DFT results

Sr2LaTe3 (P-3m1)
functional: r²SCAN+rVV10
wavelength (dip in reflectance): 610 nm
reflectance (dip in reflectance): 9 %

Sr2NiSi3 (Pmm2)
functional: r²SCAN
wavelength (dip in reflectance): 580 nm
reflectance (dip in reflectance): 35 %

Y5AgAu4 (P4/mmm)
functional: r²SCAN
wavelength (dip in reflectance): 410 nm
reflectance (dip in reflectance): 29 %

Ta2PdS5 (Cmcm)
functional: r²SCAN+rVV10
wavelength (dip in reflectance): 560 nm
reflectance (dip in reflectance): 31 %

Zr2Cu2Ag (P4/mbm)
functional: r²SCAN
wavelength (dip in reflectance): 570 nm
reflectance (dip in reflectance): 47 %

Ni2HfSb (P6_3/mmc)
functional: r²SCAN
wavelength (dip in reflectance): 660 nm
reflectance (dip in reflectance): 45 %

V2FeAl (I4/mmm)
functional: r²SCAN
wavelength (dip in reflectance): 580 nm
reflectance (dip in reflectance): 51 %

HfPtAg (P4/nmm)
functional: r²SCAN
wavelength (dip in reflectance): 670 nm
reflectance (dip in reflectance): 40 %

Sr2TaPt7P3 (I-4m2)
functional: r²SCAN
wavelength (dip in reflectance): 490 nm
reflectance (dip in reflectance): 43 %

MnRhGe (Ima2)
functional: r²SCAN
wavelength (dip in reflectance): 540 nm
reflectance (dip in reflectance): 46 %

YMg4Ag2 (P42/mnm)
functional: r²SCAN
wavelength (dip in reflectance): 720 nm
reflectance (dip in reflectance): 70 %

YAu2Bi (Fm-3m)
functional: r²SCAN
wavelength (dip in reflectance): 580 nm
reflectance (dip in reflectance): 62 %